First-principles data

| formula | space group | system | functional | remark | result |
|---|---|---|---|---|---|
| NiCuCo10 | Cm | - | GGA-PBEsol | doubtful: it relaxed to a cell whose proportions differ from the given one's by over 8% | mean density of states in a window of roughly ±0.4 eV centred on E_F 0.990 states/eV per atom; spin polarisation near the Fermi level -51.03 %; largest local magnetic moment (spin contribution) 1.590 Bohr magnetons; enthalpy of mixing ΔH_mix from the Amm2 end members Co5Ni and Co5Cu 4.912 meV atom⁻¹ |
| BiAgSTe | P4/nmm | Pb substituting for Bi (Pb_{Bi}), substitution level 1/8 | PBEsol+D3(BJ) | - | mean density of states in a window of roughly ±0.4 eV centred on E_F 0.391 states/eV per atom |
| NiCu5Al4 | P3m1 | In substituting for Al (site 2 of 4), 8.33% In | HSE | - | mean density of states in a window of roughly ±0.4 eV centred on E_F 0.263 states/eV per atom; spin polarisation near the Fermi level -4.65 %; largest local magnetic moment (spin contribution) 1.220 Bohr magnetons |
| Cu3Au-type Ir3Ti | - | - | vdW-DF2 | - | mean density of states in a window of roughly ±0.4 eV centred on E_F 0.742 states/eV per atom |
| ordered In1.5Ga0.5S2Te | Cm | neutral Te on the S site (Te_{S}) (site 2 of 4), 30-atom host supercell | AM05 | - | mean density of states in a window of roughly ±0.4 eV centred on E_F 0.096 states/eV per atom |
| CoAuIn3 | P3m1 | Pb substituting for In (9-fold site), 1 in 18 | r²SCAN | - | mean density of states in a window of roughly ±0.4 eV centred on E_F 0.370 states/eV per atom |
| Co2LaSiP | I4mm | Se substituting for P (Se_{P}), substitution level 1/5 | AM05 | - | mean density of states in a window of roughly ±0.4 eV centred on E_F 0.738 states/eV per atom; spin polarisation near the Fermi level 5.70 %; total spin magnetic moment of the cell 5.773 Bohr magnetons; largest local magnetic moment (spin contribution) 0.628 Bohr magnetons |
| Al3Pd3PtGe | R3 | - | TM | - | mean density of states in a window of roughly ±0.4 eV centred on E_F 0.264 states/eV per atom |
| TaPt3Se8 | P-3m1 | Cl substituting for Se (site 2 of 4), 1 in 24 | rVV10 | - | mean density of states in a window of roughly ±0.4 eV centred on E_F 0.404 states/eV per atom |
| InPd5Sc6 | C2/m | neutral vacancy on the Pd sublattice (V_{Pd}) (site 1 of 3), 24-atom host supercell | GGA-PBEsol | - | mean density of states in a window of roughly ±0.4 eV centred on E_F 0.758 states/eV per atom |
| Zn4ScLa | F-43m | Y substituting for Sc (Y_{Sc}), substitution level 1/4 | HSE | - | mean density of states in a window of roughly ±0.4 eV centred on E_F 0.496 states/eV per atom |
| WPO4F | C2/c | neutral vacancy on the O sublattice (V_{O}) (site 1 of 2), 28-atom host supercell | r2SCAN+rVV10 | - | mean density of states in a window of roughly ±0.4 eV centred on E_F 0.443 states/eV per atom |
| Sn2InPt3La3 | Amm2 | - | GGA-PBEsol | - | mean density of states in a window of roughly ±0.4 eV centred on E_F 0.418 states/eV per atom; Hill shear modulus 48.39 GPa; VRH Young's modulus 125.8 GPa; VRH Poisson's ratio 0.299; polycrystalline longitudinal elastic wave velocity v_l 3.953 km s⁻¹; polycrystalline shear wave velocity 2.115 km s⁻¹ |
| AlB2-type ZrB2 | P6/mmm | Pb substituting for Zr (Pb_{Zr}), substitution level 1/8 | r²SCAN | - | mean density of states in a window of roughly ±0.4 eV centred on E_F 0.141 states/eV per atom |
| W3Nb | P4_2/mmc | neutral vacancy on the W sublattice (V_{W}) (12-fold site), 32-atom host supercell | r²SCAN | - | mean density of states in a window of roughly ±0.4 eV centred on E_F 0.631 states/eV per atom |
| SnZnRhRu | F-43m | - | BEEF-vdW | - | mean density of states in a window of roughly ±0.4 eV centred on E_F 0.396 states/eV per atom |
| Al2ZnCu4Ti | P4/mmm | Ga substituting for Zn (Ga_{Zn}), substitution level 1/4 | r²SCAN | - | mean density of states in a window of roughly ±0.4 eV centred on E_F 0.376 states/eV per atom |
| NiZrSi2 | Cmcm | Al substituting for Ni (Al_{Ni}), substitution level 1/8 | r²SCAN | - | mean density of states in a window of roughly ±0.4 eV centred on E_F 0.318 states/eV per atom |
| ZnPd2Zr3 | P4mm | neutral vacancy on the Zn sublattice (V_{Zn}), 24-atom host supercell | GGA-PBEsol | - | mean density of states in a window of roughly ±0.4 eV centred on E_F 0.850 states/eV per atom |
| Co5Ti6 | Cmmm | - | r²SCAN | - | mean density of states in a window of roughly ±0.4 eV centred on E_F 1.083 states/eV per atom |
| Ba3ScNb2O9 | P-3m1 | neutral Ba vacancy (site 2 of 2), 45-atom cell | HSE03 | doubtful: the average over energy may be far from the value at the Fermi level itself, and can even change the other way | mean density of states in a window of roughly ±0.4 eV centred on E_F 0.148 states/eV per atom |
| AlZrHf2 | P4/mmm | - | optPBE-vdW | - | mean density of states in a window of roughly ±0.4 eV centred on E_F 0.819 states/eV per atom |
| Sn3Au2Pt | R-3c | In substituting for Sn (In_{Sn}), substitution level 1/12 | r2SCAN+SOC | - | mean density of states in a window of roughly ±0.4 eV centred on E_F 0.369 states/eV per atom |
| Ni9W4 | R-3m | - | HSE | - | mean density of states in a window of roughly ±0.4 eV centred on E_F 0.711 states/eV per atom |
| Ba3Fe2PbO9 | P-3m1 | neutral O vacancy (next to 2 Fe), 30-atom cell | GGA-PBEsol | - | mean density of states in a window of roughly ±0.4 eV centred on E_F 0.293 states/eV per atom; spin polarisation near the Fermi level -22.78 %; total spin magnetic moment of the cell 13.77 Bohr magnetons; largest local magnetic moment (spin contribution) 2.663 Bohr magnetons |
| Ti3Zr4N7 | P-1 | - | r²SCAN | - | mean density of states in a window of roughly ±0.4 eV centred on E_F 0.373 states/eV per atom |
| BiIn2O5 | C2/c | Cl substituting for O (Cl_{O}) (next to 2 Bi and 2 In), substitution level 1/20 | HISS | doubtful: the average over energy may be far from the value at the Fermi level itself, and can even change the other way | mean density of states in a window of roughly ±0.4 eV centred on E_F 0.068 states/eV per atom |
| MnK2I3Cl3 | Fmm2 | - | GGA-PBEsol | - | mean density of states in a window of roughly ±0.4 eV centred on E_F 0.186 states/eV per atom; spin polarisation near the Fermi level 30.44 %; largest local magnetic moment (spin contribution) 3.057 Bohr magnetons |
| AlRu2Nb | Fm-3m | Cu substituting for Al (Cu_{Al}), substitution level 1/8 | rev-vdW-DF2 | - | mean density of states in a window of roughly ±0.4 eV centred on E_F 0.396 states/eV per atom |
| SnPt2U | P6_3/mmc | In substituting for Sn (In_{Sn}), substitution level 1/8 | rVV10 | - | mean density of states in a window of roughly ±0.4 eV centred on E_F 1.315 states/eV per atom; spin polarisation near the Fermi level 44.86 %; total spin magnetic moment of the cell 16.76 Bohr magnetons; largest local magnetic moment (spin contribution) 1.829 Bohr magnetons |
| Hf2AlN MAX phase | P63/mmc | neutral N interstitial, 32-atom cell | HSE12 | - | mean density of states in a window of roughly ±0.4 eV centred on E_F 0.267 states/eV per atom |
| Pd9ZrLa2 | P4/mmm | - | OFR2 | - | mean density of states in a window of roughly ±0.4 eV centred on E_F 0.234 states/eV per atom |